Rh self-diffusion along the Σ5 (210)[001] symmetric tilt boundary in fcc Rh by DFT-r2SCAN (remark: this method missed its lab check) → V_Rh migration barrier along [001] 0.93 eV, V_Rh migration barrier along [12̄0] 1.25 eV, E_m of the Rh self-interstitial along [001] 0.76 eV, E_m of the Rh self-interstitial along [12̄0] 1.12 eV